First-principles data

* Rh3SnB (space group I4/mcm): r²SCAN mean Bader basin volume V_Bader of Rh 15.8 Å³, mean Bader basin volume V_Bader of Sn 15.8 Å³, mean Bader basin volume V_Bader of B 6.3 Å³